Computed values

We ran r2SCAN molecular dynamics on one impact of a neutral 15 eV He atom on adsorbate-free W(100) (incident along the normal, on a line that passes 0.53 Å from W at the top and 1.73 Å from W 1.5 Å below the top, slab at 0 K, depths below the host's highest atom, negative above it) (remark: one trajectory, not a mean) and found that its lattice kinetic energy of the slab at time 14.3 fs is 0.78 eV, its lattice kinetic energy of the slab at time 16.9 fs is 0.79 eV, its lattice kinetic energy of the slab at time 22 fs is 0.76 eV, its lattice kinetic energy of the slab at time 24.5 fs is 0.74 eV, its lattice kinetic energy of the slab at time 27 fs is 0.70 eV and its lattice kinetic energy of the slab at time 32 fs is 0.62 eV.

We ran r2SCAN molecular dynamics on one impact of a neutral 14.3 eV Xe atom on adsorbate-free Pt(111) (incident at 45° from the normal, on a line that passes 1.69 Å from Pt at the top and 0.41 Å from Pt at the top, slab at 0 K, depths below the host's highest atom, negative above it) (remark: one trajectory, not a mean) and found that its lattice kinetic energy of the slab at time 77.5 fs is 0.72 eV, its lattice kinetic energy of the slab at time 91.4 fs is 2.11 eV, its lattice kinetic energy of the slab at time 128.8 fs is 3.19 eV, its lattice kinetic energy of the slab at time 165.8 fs is 2.38 eV, its lattice kinetic energy of the slab at time 202.2 fs is 2.10 eV and its lattice kinetic energy of the slab at time 238.6 fs is 1.97 eV.